With DFT-r2SCAN, we obtain for an O atom (bonded to 3 In and 1 Zn at 1.91 to 2.30 Å) in amorphous In-Ga-Zn oxide (In:Ga:Zn = 1:1:2) (defect-free, quenched sample 7) (remark: such values missed their lab check; a learned potential made the glass) a quadrupole coupling C_Q of ¹⁷O of -2.46 MHz and a field-gradient asymmetry η of 0.23.